[r2SCAN] Cs2KScBr6 [Fm-3m]: ρ = 3.62 g/cm^3, decomposition energy (negative if stable) = 8 meV/atom, atomization energy per atom = 3.47 eV atom⁻¹
[r2SCAN] CaRuRh [Cmcm, #63]: average volume per atom = 17.6 Å³/atom